First-principles data

Bi3SbTe6 (Pm, monoclinic), uniaxial strain ∥ [100]: +2.4%, transverse dimensions constant / r2SCAN+D3(BJ) / E(ε) − E(0) 4.120 meV/atom / applied uniaxial stress (σ > 0 for tension) 1.577 GPa